Calculated properties

* TiSn₂O₄ in No. 135: hybrid DFT (HSE06) volume 15 Å³/atom
* MgBe₃S₄ in No. 31: a calculation of effective masses (r2SCAN on HSE06's structure, without spin-orbit coupling) distance from the electrons' edge to the other spin's 0.00 eV, electrons' distance to the next band at their edge 0.60 eV, holes' least distance to the next band, among the states near their edge 0.00 eV, hole mass in the lightest direction 0.71 mₑ, hole mass in the heaviest direction 1.79 mₑ, distance from the holes' edge to the other spin's 0.00 eV
* IrCuGe₂ in No. 26: DFT (r2SCAN) energy of formation -0.1 eV/atom
* Au in Fm-3m: r2SCAN+rVV10 net moment 0.0 μB/atom
* MnGeF₈ in No. 12: r2SCAN+rVV10 bulk modulus 38 GPa
* NaTaO₂ in No. 194: hybrid DFT (HSE06) theoretical least direct gap 2.38 eV
* BaPd₂Si₂ in No. 123, (101) surface: DFT (r2SCAN) work function 3.5 eV
* carborundum in No. 55: hybrid DFT (HSE06) theoretical least direct gap 3.73 eV; vs experimental value: SiC (3C, F-43m): smallest direct gap = 6.0 eV (298 K)